DFT results

Nb1 Pd2 Zr3 (space group P4/mmm) by GGA-PBEsol -> bulk resistivity × MFP, basal plane 7.895 10⁻¹⁶ Ω m², ρλ product along [001] 12.04 10⁻¹⁶ Ω m², ν (Hill average) 0.397, aggregate compressional wave velocity VP 4.617 km/s, polycrystalline transverse sound velocity 1.907 km/s, Debye temperature from elastic wave velocities 243.0 K
Cu2 Mg1 Sr1 (space group R-3m) by GGA-PBEsol -> lowest zone-centre optic mode frequency (negative when imaginary) 82.80 cm^-1, 300 K lattice-scattering resistivity in the basal plane 8.527 micro-ohm cm, c-axis ρe-ph at 300 K 18.43 micro-ohm cm, electron-phonon coupling parameter 0.308, mean free path of electrons at 300 K 12.03 nm
F6 Ge1 Li1 Rb1 (space group P312) by GGA-PBEsol -> lowest zone-centre optic mode frequency (negative when imaginary) 64.49 cm^-1, mean high-frequency relative permittivity 1.938, n_avg (long-wavelength limit, mean over directions) 1.392, ne − no -0.005
ordered In0.8Ga0.2P0.8As0.2 (space group I-4m2) by HSE -> calculated band gap 1.2 eV